A (21-31) slab of rhombohedral TiBe2O4 (space group R-3) was studied in DFT-r2SCAN, where its surface energy equals 1.10 J/m².
PbMgBr4 (space group P2/c) was studied in r²SCAN+rVV10, where its energy of formation equals -1.33 eV per atom.